Computed values

| formula | system | functional | remark | result |
|---|---|---|---|---|
| TiN(001)/monoclinic ZrO2(010)/TiN(001) capacitor with excess oxygen (5.5 atoms/nm²) | Ti atom (bonded to 1 O at 2.05 Å and 5 N at 2.08 to 2.15 Å; bonded to the added O; 4.2 Å into the electrode from the electrode's outer plane) at interstitial O (2.4 Å into the electrode from the electrode's outer plane) in a stack | r2SCAN ΔSCF | atoms' shifts narrowly missed their lab check; one small model of the interface; includes a wider rearrangement of the stack; atoms move off their sites | Ti 2p3/2 BE (vs. EF, calibrated to one measured line) 455.14 eV; ΔEB(Ti 2p) relative to the electrode-interior average without the defect 0.09 eV |
| bare TiN(100) | surface Ti atom (bonded to 5 N, and to O of the adsorbate; 0.1 Å below the adsorbate-free surface's top heavy atom) beside intact adsorbed acetic acid, coverage 0.86 per nm² | RPBE ΔSCF on r2SCAN+rVV10 geometries | its lab check passed, but had no case like this; its calibration, in a metal, may not carry over | Ti 2p3/2 BE (vs. EF, one-point calibration to experiment) 454.91 eV |